Computed values

ZrAgAu (space group No. 187)
functional: r2SCAN meta-GGA
volume: 18.5 Å³ per atom

Ba8Pd2Ag (space group No. 12)
functional: r2SCAN meta-GGA
volume: 51.2 Å³ per atom

LaNiZn (space group No. 189)
functional: r2SCAN meta-GGA
volume: 19.7 Å³ per atom

PbTiS2 (space group No. 166)
functional: r2SCAN meta-GGA
volume: 22.4 Å³ per atom

Ca8PdPt2 (space group No. 8)
functional: r2SCAN meta-GGA
volume: 30.2 Å³ per atom

Mg4In7Sn (space group No. 2)
functional: r2SCAN meta-GGA
volume: 24.1 Å³ per atom

Sm3BiO3 (space group No. 12)
functional: r2SCAN meta-GGA
volume: 20.3 Å³ per atom

Au2Cl13 (space group No. 2)
functional: r2SCAN+rVV10
volume: 25.7 Å³ per atom

Rb3CeSc2Te6 (space group C2/m)
functional: r2SCAN+rVV10
volume: 35.7 Å³ per atom

RbNaCdSe2 (space group No. 156)
functional: r2SCAN+rVV10
volume: 29.3 Å³ per atom

HfPt6Sn (space group No. 123)
functional: r2SCAN meta-GGA
volume: 16.2 Å³ per atom

RbCmO2 (space group No. 166)
functional: r2SCAN meta-GGA
volume: 18.4 Å³ per atom